First-principles data

formula; space group; functional; result
K2Ce2VS6; C2/m; r2SCAN+rVV10; "occupied V 3d band center relative to the valence band maximum -1.24 eV; 3p orbital population per S atom (occupied states) 4.7; occupied S 3p band center relative to the valence band maximum -2.55 eV"
Li2ScNpTe4; No. 10; r2SCAN+rVV10; "occupied Te 5s band center relative to the valence band maximum -11.16 eV; 5p orbital population per Te atom (occupied states) 4.7; occupied Te 5p band center relative to the valence band maximum -2.79 eV"